Calculated properties

- vacant O site near the interface of orthorhombic-phase HfO2(100) on amorphous SiO2, 1.8 Å into orthorhombic HfO2 from interface 2, site bonded to 3 Hf: DFT-HSE06 (remark: one site in one model; a metastable level; not converged with the cell's size; this method missed its lab check) (0/-1) charge transition level above the VBM of orthorhombic HfO2 5.20 eV, (0/-1) CTL below the CBM of orthorhombic HfO2 0.83 eV, defect level (0/-1) above EV of a-SiO2 5.62 eV, separation between the amorphous SiO2 conduction-band edge and the 0/-1 trap level, EC − Et 1.85 eV, (-1/-2) charge transition level above the VBM of orthorhombic HfO2 5.05 eV, (-1/-2) CTL below the CBM of orthorhombic HfO2 0.98 eV